1. w-aluminum nitride, C_N–Si_Al pair, charge +1, spin 1/2, about Cs symmetry, nucleus: Al with 4 N at 1.88 to 1.94 Å, 2.95 Å from the atom with the most spin: HSE (remark: the sign means little, as η is near 1) quadrupole coupling constant C_Q(²⁷Al) 3.56 MHz, η 0.96